Calculations on an O atom (bonded to 4 In; 3.88 Å from the defect) at interstitial H (charge -1; as a hydroxyl; nearest metals Ga at 2.5 Å, In at 2.6 Å, Zn at 2.8 Å, Zn at 2.9 Å and In at 3.1 Å) in amorphous InGaZnO4 with r2SCAN (remark: not checked against measurements; a learned potential made the glass; it may ionize in a larger cell; metals trap two of the electrons, and in HSE06 such forms are almost never as stable as charge +1; without the cell's charged background, about 0.2 eV higher per unit of positive charge; with the core hole its sign may differ) yield an O 1s binding energy shift in the initial-state approximation, relative to the O mean in the pristine film of 0.23 eV and an O 1s binding energy shift in the initial-state approximation, relative to the same atom without the defect of -0.18 eV.